compound & case & theory & remark & result \\
\hline
unsupported (101) nanosheet comprising 3 cationic layers of t-Hf₀.₅Zr₀.₅O₂ (P42/nmc) & indexed on a 3.6 × 3.6 × 5.2 Å cell, Hf and Zr in alternate planes, with 4 × (O replaced by 2 F) on each face per 45 Å² cell & r2SCAN on r2SCAN+rVV10 geometries & not checked against measurements; the bare film is only metastable; it may have no barrier to the lower form; only metastable & ΔE per O → 2 F exchange vs. the bare slab (HF in, H₂O out, negative if favorable) -1.471 eV \\
a free-standing (001) film of 6 cation layers cut from θ (C2/m) Al2O3 & indexed on a 11.8 × 2.9 × 5.6 Å cell, 2×1 cell, with 1 × (O replaced by 2 Cl) on each face per 34 Å² cell & r2SCAN on r2SCAN+rVV10 geometries & not checked against measurements & ΔE per O → 2 Cl exchange vs. the bare slab (HCl in, H₂O out, negative if favorable) -1.920 eV \\